DFT results

amorphous Y0.6La0.4O1.5/InAs stack by DFT (r2SCAN) (remark: a learned potential made the glass; this method failed its lab check) -> insulator density 5.315 g/cm³, insulator's optical permittivity 3.901
amorphous Pr0.6Mg0.4O1.3/GaN stack by DFT (r2SCAN) (remark: a learned potential made the glass) -> insulator density 5.378 g/cm³, insulator's optical permittivity 3.788
amorphous Y0.6Ga0.4O1.5/Ge stack by DFT (r2SCAN) (remark: a learned potential made the glass; this method failed its lab check) -> insulator density 5.062 g/cm³, insulator's optical permittivity 3.655
amorphous AlLuO3/4H-SiC stack by DFT (r2SCAN) (remark: a learned potential made the glass) -> insulator density 6.543 g/cm³, insulator's optical permittivity 3.216
amorphous Si0.9Ti0.1O1.71N0.19/4H-SiC stack by DFT (r2SCAN) (remark: a learned potential made the glass) -> insulator density 2.327 g/cm³, insulator's optical permittivity 2.421
amorphous Ga0.6Ge0.4O1.7/4H-SiC stack by DFT (r2SCAN) (remark: a learned potential made the glass) -> insulator density 4.129 g/cm³, insulator's optical permittivity 2.876
amorphous Al0.5B0.5O0.6N0.6/Si stack by DFT (r2SCAN) (remark: a learned potential made the glass; this method failed its lab check) -> insulator density 2.333 g/cm³, insulator's optical permittivity 2.924
amorphous B0.7Sr0.3O1.35/GaN stack by DFT (r2SCAN) (remark: a learned potential made the glass) -> insulator density 2.665 g/cm³, insulator's optical permittivity 2.302